[LDA on r2SCAN+rVV10 geometries] slab model of the monoclinic ZrO2 (-111) surface (P21/c, free-standing, 6 cation layers), with 2 H2O taken up on each face, doped with 1 Sr for Zr and 1 O vacancy per 44 Å² cell, dopants in the outermost cation layer (remark: not checked against measurements; includes a lasting rearrangement of the host): dopant solution energy (rocksalt SrO consumed, monoclinic ZrO2 formed) = -0.639 eV per Sr
[rev-vdW-DF2] AlCl3(a) → AlCl2(a) + Cl(a) on the Al-terminated (100) face of NiAl (remark: this method missed its lab check): activation energy from the adsorbed reactant = 0.26 eV, TS energy vs. gas-phase reactant = -2.47 eV
[DLPNO-CCSD(T)/CBS//B3LYP-D4 plus ωB97M-V/SMD solvation] Si(NH2)2(OH)-NH2 + HO2⁻ (O-O intact) in aqueous solution, Si-N bond cleavage (silicon nitride cluster model), 3 further explicit waters, etchant at 1 mol/L, associative path (remark: this method missed its lab check): Gibbs free energy of association of the separated reactants into the reactant complex at 25 °C = 3.7 kJ/mol, G_rel of the 1st TS (forming Si–O bond, 25 °C, zero at separated reactants) = 40.6 kJ/mol, Gibbs energy change from the separated reactants to the first intermediate (adduct) at 25 °C = 17.8 kJ/mol, ΔG of TS2 vs. separated reactants (H transfer, 25 °C) = 33.3 kJ/mol, Gibbs free energy change from the separated reactants to the second intermediate, an adduct, at 25 °C = 8.2 kJ/mol, free energy of the third activated complex (H transfer) relative to the sum of the individual reactant free energies at 25 °C = 16.1 kJ/mol
[r2SCAN molecular dynamics] 4H-SiC(0001), with one H on each top Si atom, recoil ejection of C from the surface, kick along the outward normal to the C atom, which has 4 C-Si bonds to the surface and lies 2.10 Å below the highest atom, 0.98 nm² cell at 0 K, one trajectory after a recoil of 19.71 eV: force on carbon directed back towards the surface at 3.08 fs = 5.66 eV/Å, force on carbon directed back towards the surface at 6.42 fs = 6.35 eV/Å, force on carbon directed back towards the surface at 9.5 fs = 7.90 eV/Å, force on carbon directed back towards the surface at 13.89 fs = 4.91 eV/Å, force on carbon directed back towards the surface at 18.87 fs = 4.65 eV/Å, force on carbon directed back towards the surface at 25.56 fs = 3.28 eV/Å
[rev-vdW-DF2] otherwise hydrogen-terminated Si(110) surface, band of the wag of H bonded to B and Ge (mixed with the rock of BH2 bonded to two Ge; twist of BH2 bonded to two Ge; one mode per cell) at the reacting site after the step B2H6(g) → BH3* + BH3(g) (at two bonded surface atoms (bare Ge and bare Ge)), 1.3 nm² cell (remark: the product may have lower forms): harmonic frequency ω = 415 cm^-1
[r2SCAN-D4//ωB97X-D3(BJ)] gaseous Fe(chd)(CO)3, name: tricarbonyl(1,3-cyclohexadiene)iron (remark: not checked against measurements; the double hybrid and the other functionals disagree): vertical ionization potential = 8.04 eV, adiabatic ionization energy = 7.55 eV, adiabatic electron affinity (rearranged anion) = 0.97 eV, vertical detachment energy of the rearranged anion = 2.65 eV
[DD-r2SCAN] monoclinic ZrO2 (P21/c), aluminum–aluminum complex (Al_Zr–Al_Zr), in its lowest form at each charge (remark: not checked against measurements): P_min (q = 0), lowest principal value of the elastic dipole tensor P_ij (P > 0 for expansion) = -30.7 eV, second-largest principal component of the elastic dipole tensor for charge state 0 (positive if the defect expands the lattice) = -14.1 eV, maximum eigenvalue of the elastic dipole tensor P_ij for q = 0 (positive = expansive) = -1.7 eV
[RPBE] interstitial B at the Σ5 (310)[001] symmetric tilt grain boundary in θ-CuAl2, 1.1 solute atoms per nm² (remark: not checked against measurements; may include another fault beside the boundary): segregation energy at the most favourable site relative to the corresponding bulk CuAl2 site, negative if bound = -0.26 eV
[r2SCAN+rVV10] a free-standing (001) film of 6 cation layers cut from polar orthorhombic (Pca21) Hf0.5Zr0.5O2, polar axis c, Hf and Zr in alternate planes, with 1 H2O taken up on each face per 26 Å² cell, faces named by its polarization as cut (remark: not checked against measurements; the film left that phase as it relaxed, and what it became depends on the search): slab energy in excess of the bulk crystal and free H2O at 0 K, divided by the total area of both surfaces = 0.649 J m⁻²
[DFT-r2SCAN] cubic Al (Fm-3m), vacancy-mediated migration of silver, on Al's site, paired with a vacancy of Al (remark: this method missed its lab check on differences between solutes): intrinsic diffusion activation energy (equilibrium vacancies) = 1.40 eV, E_a for diffusion at constant c_v = 0.66 eV
[DFT-HSE06] wurtzite GaN (P63mc), N on Ga's site, charge -2, spin 1, about C1 symmetry, nucleus: Ga with 4 N at 1.91 to 1.93 Å, 2.69 Å from the atom with the most spin (remark: the state is in doubt; the ground state is unsure): ⁶⁹Ga quadrupole coupling constant = 19.1 MHz, quadrupole asymmetry parameter = 0.63, spin density integrated over the atom's Voronoi cell = 0.045 electrons, s contribution to the site's PAW-sphere spin magnetisation = 0.016 electrons, N_p↑ − N_p↓ in the atom's PAW sphere = 0.032 electrons, atomic d spin population ρ_d (PAW sphere) = 0.011 electrons
[HSE06 ΔSCF on r2SCAN geometries] non-crystalline In–Ga–Zn oxide with [In]:[Ga]:[Zn] = 1:2:1, Ga atom (neighbours O at 1.83, 1.84, 1.87 and 1.92 Å; nearest metal In at 3.09 Å; 3.19 Å from the defect) at an O vacancy (charge +2; the missing O was bonded to 1 In, 2 Ga and 1 Zn; nearest metals In at 2.2 Å, Ga at 2.3 Å, Ga at 2.3 Å, Zn at 2.4 Å and Ga at 3.2 Å) (remark: not checked against measurements; a learned potential made the glass; includes a lasting rearrangement of the glass; without the cell's charged background, about 0.2 eV higher per unit of positive charge): Ga 2p core-level shift (CLS) from the mean Ga binding energy in the pristine film = 0.66 eV